DFT results

Within DFT (r2SCAN), rhombohedral AlNaS2 (space group R3m) is found to have a volume of 18 Å³ per atom.
Within DFT (r2SCAN), tetragonal PtCaCN (space group P4/nmm) is found to have a density of 8.273 g/cm³, a mean distance to the nearest neighbour of 1.813 Å, a lattice constant a of 3.728 Å, a lattice constant c of 7.546 Å and a mean distance from the Pt site to its 4 nearest neighbours of 2.299 Å.